DFT results

[HISS+SOC] BaTiO₃ (barium titanium oxide) in Amm2, +5.4% shear strain between [001] and [010]: calculated band gap = 4.23 eV [measured: BaTiO3 (P4mm): band gap 3.2 eV (undoped)]
[HSE] Ca₅Bi₂O₂ in P4/mmm: calculated band gap = 1.36 eV
[HSE] ZnCdTe2 in P-4m2, -3% uniaxial strain along [110]: calculated band gap = 1.69 eV
[HSE] FeCo₄Zn₂Sn in P4/mmm: calculated band gap = 0.00 eV